Calculated properties

At the optB88-vdW level, WSn2Se6 (C2/m, monoclinic) shows a volume of 26.0 Å^3/atom.
According to DFT (PBEsol), TiWC (P3m1) (+2% biaxial strain in the (10-10) plane, other dimensions held) has a density of states within about 0.2 eV of the Fermi energy of 0.333 states/eV per atom, an average vF of 2.128 10⁵ m/s, an energy relative to the unstrained structure of 17.40 meV atom⁻¹ and an average in-plane normal stress (+ tensile, − compressive) of 10.93 GPa.
According to r²SCAN+D3(BJ), bcc Be (remark: doubtful) has a density of states within about 0.2 eV of the Fermi energy of 0.117 states/eV per atom.
According to r2SCAN meta-GGA, wurtzite InN (P63mc) (-3% biaxial strain in the (10-10) plane) has a lattice parameter c of 5.555 Å, a density of 7.071 g/cm³, a mean NN distance of 2.142 Å, a shortest In–X distance (X in the first shell) of 2.142 Å, a first-shell In bond distance (max.) of 2.149 Å and a strain component in the direction normal to (10-10) of 2.805 %. In the lab, unstrained InN (P63mc) shows a = 3.54, c = 5.7 Å. In the lab, unstrained InN (wurtzite, P63mc) shows a density of 6810 kg/m³ (300 K).
According to DFT (PBE), PbCdGeS4 (I-4, tetragonal) (-1.2% biaxial strain in the (001) plane) has an energy relative to the unstrained structure of 0.659 meV atom⁻¹ and an average in-plane normal stress (+ tensile, − compressive) of -0.291 GPa.
At the DFT (PBEsol) level, rock-salt InSb (Fm-3m, cubic) shows a density of states within about 0.2 eV of the Fermi energy of 0.626 states/eV per atom and an average vF of 10.06 10⁵ m/s.
According to MACE-MPA-0 (machine-learned potential), TaMoCo6 (P4/mmm, tetragonal) (+3% biaxial strain in the (001) plane) has an energy relative to the unstrained structure of 20.84 meV atom⁻¹ and an average in-plane normal stress (+ tensile, − compressive) of 8.453 GPa.
At the DFT-LDA level, Os4Cd3Si3 (C2/m, monoclinic) (remark: doubtful: the average over energy may be far from the value at the Fermi level itself, and can even change the other way) shows a density of states within about 0.2 eV of the Fermi energy of 0.710 states/eV per atom.